Calculated properties

1. α-cristobalite SiO2(101) with 4.9 single silanols per nm², band of the O-H stretch of weakly hydrogen-bonded OH bonded to Si (one mode per cell) at the reacting site after the step Hf-O-H* + SiMe3(NMe2) → Hf-O-SiMe3* + HNMe2 (earlier: HfCl4 binds at O-H and loses Cl as HCl, then H2O replaces the grafted group's Cl with OH, releasing HCl (three times)), 1.6 nm² cell: rev-vdW-DF2 (remark: another conformer than in r2SCAN+rVV10; the product may have lower forms) average interatomic distance in the bonds that stretch 0.981 angstrom
2. Ru(0001) with a (2×2) O adlayer at quarter-monolayer coverage in hcp hollows, band of the symmetric Ru-O stretch of O bonded to Mo and two Ru (one mode per cell) at the reacting site after the step MoO2Cl2 → MoO2Cl* + Cl*, 1.0 nm² cell: r²SCAN+rVV10 (remark: the product may have lower forms) average interatomic distance in the bonds that stretch 2.107 angstrom, interatomic force constant along the bond axis, from the Cartesian Hessian 4.9 eV/Å²
3. uncovered (110) face of tungsten, band of the antisymmetric Mo-F stretch of F bonded to Mo and W (mixed with the W-F stretch of F bonded to Mo and W; 2 modes per cell) at the reacting site after the step MoF6 → MoF5* + F*, 1.1 nm² cell: r²SCAN+rVV10 (remark: the product may have lower forms) average interatomic distance in the bonds that stretch 2.051 angstrom, interatomic force constant along the bond axis, from the Cartesian Hessian 9.2 eV/Å², contribution of the assigned motion to the band 57 %
4. Ir(111) with 0.25 ML of O in fcc hollows, (2×2), band of the Ru-C stretch of CH bonded to two C and Ru (mixed with the skeletal bend at C bonded to three C and Ru; skeletal bend at CH bonded to two C and Ru; 5 modes per cell) at the reacting site after the step Ru(EtCp)2 → C14H17Ru* + H* (Ru(EtCp)2 dissociates at a C-H bond of an ethyl's CH3), 1.0 nm² cell: rev-vdW-DF2 (remark: the product may have lower forms) average interatomic distance in the bonds that stretch 2.186 angstrom
5. bare Mo(110), band of the antisymmetric W-Cl stretch of Cl bonded to Mo and W (one mode per cell) at the reacting site after the step WCl5 → WCl4* + Cl*, 1.1 nm² cell: r²SCAN+rVV10 (remark: the product may have lower forms) average interatomic distance in the bonds that stretch 2.394 angstrom, interatomic force constant along the bond axis, from the Cartesian Hessian 7.8 eV/Å²
6. hydroxylated (0001) surface of hexagonal La2O3 with 10.0 OH groups per square nanometer, band of the O-H stretch of weakly hydrogen-bonded OH bonded to three La (the higher in wavenumber of 2 such; one mode per cell), 1.2 nm² cell: rev-vdW-DF2 (remark: one of several forms of this termination) average interatomic distance in the bonds that stretch 0.973 angstrom
7. AlN(10-10), with one OH on each top Al and one H on each top N, band of the symmetric Hf-N stretch of N bonded to two C and Hf (mixed with the rock of CH3 bonded to N; symmetric N-C stretch of CH3 bonded to N; one mode per cell) at the reacting site after the step O-H* + Hf(NMe2)4 → O-Hf(NMe2)3* + HNMe2, 0.9 nm² cell: rev-vdW-DF2 (remark: the product may have lower forms) average interatomic distance in the bonds that stretch 2.064 angstrom
8. hydroxylated MgO(111), bridging OH density 13.1/nm², band of the O-H stretch of weakly hydrogen-bonded OH bonded to Hf and three Mg (the lower in wavenumber of 2 such; one mode per cell) at the reacting site after the step O-H* + Hf(NMe2)4 → O-Hf(NMe2)3* + HNMe2, 0.9 nm² cell: r²SCAN+rVV10 (remark: the product may have lower forms) average interatomic distance in the bonds that stretch 0.966 angstrom, interatomic force constant along the bond axis, from the Cartesian Hessian 47.4 eV/Å², H···O hydrogen-bond length 2.37 angstrom
9. β-Si3N4(0001) with surface densities of 6.0 nm⁻² for NH2 and 6.0 nm⁻² for NH, band of the C-C stretch of CH3 bonded to C (mixed with the Si-N stretch of NH bonded to Hf and Si; N-C stretch of CH2 bonded to C and N; the lower in wavenumber of 2 such; one mode per cell) at the reacting site before the step N-Hf(NH2)(NEtMe)2* + NH3 → N-Hf(NH2)2(NEtMe)* + HNEtMe (earlier: Hf(NEtMe)4 binds at N-H and loses NEtMe as HNEtMe, then NH3 replaces the grafted group's NEtMe with NH2, releasing HNEtMe), 1.5 nm² cell: DFT-PBEsol average interatomic distance in the bonds that stretch 1.527 angstrom
10. OH/H-terminated Si(100)-(2×1) (one of each per dimer, all OH on the same side of the dimer row), band of the Hf-Cl stretch of Cl bonded to Hf (3 modes per cell) at the reacting site before the step O-H* + O-HfCl3* → (O)2HfCl2* + HCl (earlier: HfCl4 binds at O-H and loses Cl as HCl), 1.2 nm² cell: rev-vdW-DF2 average interatomic distance in the bonds that stretch 2.356 angstrom
11. a-InGaZnO4 surface at a coverage of 6.9 OH/nm², band of the O-H stretch of OH bonded to Ga (one mode per cell) at the reacting site after the step O-SiH3* + H2O → O-SiH2(OH)* + H2 (earlier: SiH3(NiPr2) binds at O-H and loses NiPr2 as HNiPr2), 1.2 nm² cell: r²SCAN+rVV10 (remark: one small patch, and a learned potential made the glass; the product may have lower forms) average interatomic distance in the bonds that stretch 0.963 angstrom, interatomic force constant along the bond axis, from the Cartesian Hessian 49.8 eV/Å²
12. uncovered (111) face of rhodium, band of the symmetric C-H stretch of CH3 bonded to Si (3 modes per cell) at the reacting site after the step SiMe3(NMe2) → SiMe3* + NMe2*, 1.0 nm² cell: r²SCAN+rVV10 (remark: the product may have lower forms) average interatomic distance in the bonds that stretch 1.098 angstrom, interatomic force constant along the bond axis, from the Cartesian Hessian 29.2 eV/Å²
13. GaAs(110), with one OH on each top Ga and one H on each top As, band of the Ga-O stretch of O bonded to Ga and Si (mixed with the Si-O stretch of O bonded to Ga and Si; one mode per cell) at the reacting site after the step O-H* + SiMe3(NMe2) → O-SiMe3* + HNMe2, 1.4 nm² cell: rev-vdW-DF2 (remark: the product may have lower forms) average interatomic distance in the bonds that stretch 1.824 angstrom
14. Si0.5Ge0.5(100), with OH on each dimer's Si and H on its Ge, on alternate sides of the row, band of the symmetric Mo-O stretch of O bonded to Mo (one mode per cell) at the reacting site after the step O-H* + MoO2Cl2 → O-MoO2Cl* + HCl, 1.2 nm² cell: DFT-PBEsol (remark: one random arrangement of the alloy; the product may have lower forms) average interatomic distance in the bonds that stretch 1.703 angstrom
15. clean monoclinic HfO2(-111) surface, band of the antisymmetric Si-C stretch of CH3 bonded to Si (mixed with the rock of CH3 bonded to Si; 2 modes per cell) at the reacting site after the step SiMe3(NMe2) → SiMe3* + NMe2*, 1.3 nm² cell: rev-vdW-DF2 (remark: the product may have lower forms) average interatomic distance in the bonds that stretch 1.877 angstrom
16. bare monoclinic ZrO2(-111), band of the Mo-Cl stretch of Cl bonded to Mo (one mode per cell) at the reacting site after the step MoO2Cl2 → MoO2Cl* + Cl*, 1.3 nm² cell: r²SCAN+rVV10 (remark: the product may have lower forms) average interatomic distance in the bonds that stretch 2.255 angstrom, interatomic force constant along the bond axis, from the Cartesian Hessian 14.6 eV/Å², contribution of the assigned motion to the band 70 %
17. uncovered (111) face of aluminum, band of the symmetric N-C stretch of CH3 bonded to N (mixed with the rock of CH3 bonded to N; one mode per cell) at the reacting site after the step SiMe3(NMe2) → SiMe3* + NMe2*, 1.1 nm² cell: r²SCAN+rVV10 (remark: the product may have lower forms) average interatomic distance in the bonds that stretch 1.448 angstrom, interatomic force constant along the bond axis, from the Cartesian Hessian 20.3 eV/Å², contribution of the assigned motion to the band 73 %
18. hydroxylated α-Al2O3(0001) with a bridging OH density of 15.3 nm⁻², band of the O-H stretch of hydrogen-bonded OH bonded to three Al (one mode per cell) at the reacting site after the step O-SiMe3* + AlMe3 → O-AlMe2* + SiMe4 (earlier: SiMe3(NMe2) binds at O-H and loses NMe2 as HNMe2), 1.4 nm² cell: r²SCAN+rVV10 (remark: the product may have lower forms) average interatomic distance in the bonds that stretch 0.993 angstrom, interatomic force constant along the bond axis, from the Cartesian Hessian 36.2 eV/Å², H···O hydrogen-bond length 1.83 angstrom